Formula & System & Functional & Remark & ΔE for filling V_O with ½N$_{2}$ (q = 0 → -1, E$_{F}$ = E$_{CBM}$, negative if favorable) [eV] & ΔE for filling V_O with ½N$_{2}$ (q = +2 → -1, E$_{F}$ = E$_{CBM}$, negative if favorable) [eV] \\
\hline
nitrogen-on-oxygen substitutional defect in amorphous indium-gallium-zinc oxide (In:Ga:Zn molar ratio of 1:2:1) & mean over sites & HSE06 (relaxed in HSE06) & a learned potential made the glass; not checked against measurements, and a related check on crystals missed; the sites that gave a value needn't be typical & 0.08 & -0.33 \\